Computed values

According to OFR2, Al6 Ge2 Pd1 [P-62m] has a density of electronic states g(E) within roughly 0.2 eV on either side of the Fermi level of 0.301 states/eV per atom.

At the optPBE-vdW level, SrPt2ZnCd [I-4m2] shows a density of electronic states g(E) within roughly 0.2 eV on either side of the Fermi level of 0.389 states/eV per atom.

According to optPBE-vdW, Al1 Ge1 O3 [P-31m] has an average electron effective mass of 0.40 m_0.

According to vdW-DF2, Mg2HgPb [Fm-3m] has a lowest zone-centre optic mode frequency (negative when imaginary) of 47.82 1/cm.

According to HISS, Ag1 Cu3 Pd2 [P4/mmm] has a volume of 14 Å³ per atom.

At the PET-OMAD-S (machine-learned potential) level, Br5 Cl1 Ga1 Lu1 Rb2 [P1] (remark: doubtful: the cell is unstable against strain in DFT) shows a Voigt–Reuss–Hill shear modulus of 8.29 GPa, a Young's modulus (Voigt–Reuss–Hill average) of 21.69 GPa, a Hill-averaged Poisson ratio of 0.309, an isotropic aggregate VP of 2.659 km s⁻¹, a S-wave velocity of the polycrystalline material of 1.399 km s⁻¹ and an elastic-constant Debye temperature TD of 144.7 K.

According to PET-MAD-S 1.6 (machine-learned potential), Be1 Cd4 Mg1 Se2 Te4 [C2] (uniaxial strain ε = -1% along [010]) has an E(ε) − E(0) of 0.257 meV per atom and a uniaxial stress σ (positive in tension) of -0.273 GPa.

At the PET-OMAD-S (machine-learned potential) level, ordered Mg0.25Hg0.75S0.5Te0.5 [R3m] shows a formation enthalpy of -0.3 eV/atom.